Calculated properties

## SnCdSe2 [P4/mmm], on the lattice of PbSnSe2
DFT (PBEsol) results
softest optical mode frequency at q = 0 (negative if unstable): -50.32 1/cm

## Al2CsKSi2 [P4mm]
r2SCAN meta-GGA results
cell volume per atom: 28 Å3/atom

## Zr2HfN [C2], +1% uniaxial strain along [100], other dimensions held
DFT (PBEsol) results
softest optical mode frequency at q = 0 (negative if unstable): 86.54 1/cm

## Al2Zn2S2Se3 [P-3m1]
MGGAC results
conduction-band effective mass: 0.35 m₀